Simulation summary

quartz (silica) (P3_221), aluminum at the silicon position complexed with a lithium interstitial, charge -1, spin 1/2, about C1 symmetry, nucleus: Si with 4 O at 1.65 to 1.73 Å, with the most spin by DFT-HSE06 (remark: this charge is never the stable one; the isotropic part lacks core polarization) -> isotropic ²⁹Si hyperfine coupling a -387 MHz, axial ²⁹Si hyperfine coupling b (A∥ = a + 2b) -23.3 MHz
baddeleyite-type hafnium oxide, magnesium at the hafnium position complexed with sulfur at the oxygen position, charge-state-specific ground-state geometry by DD-r2SCAN (remark: not checked against measurements) -> relaxation volume (charge +2, Fermi level at the valence band top) 6.1 Å³, relaxation volume (charge +2, Fermi level at the conduction band bottom) 8.6 Å³, slope of the formation energy with tensile biaxial strain in the (001) plane (charge +2, Fermi level at the valence band top) -148 meV/%, slope of the formation energy with tensile strain under uniaxial stress along [100] (charge +2, Fermi level at the valence band top) -7 meV/%